Simulation summary

* H at an interstitial site in low-density amorphous InGaZnO₄, ρ = 4.75 g cm⁻³, sample #6 (168 atoms), Fermi level at the CBM, relative to ½H₂: HSE06 (relaxed in HSE06) (remark: a learned potential made the glass; not checked against measurements; includes a lasting rearrangement of the glass) energy of formation at the most favourable site as a hydroxyl group with two neighbouring trapped electrons (charge -1) -0.72 eV